Formula, System, Functional, Remark, Eth for recoil ejection [eV], Ratio of the recoil energy threshold to the removal energy with atoms held fixed
Si(100)(2×1) with H–Si–Si–H dimers after replacement of H by Cl to a coverage of 5.1 × 10¹⁴ atoms/cm², "recoil ejection of Cl from the surface, primary knock-on atom Cl in the topmost position, 1 Cl–Si bond to the slab, directed along the normal toward vacuum, 1.18 nm² cell, 0 K", r²SCAN molecular dynamics, this method missed its lab check on differences between elements' cohesive energies, 5.01, 1.22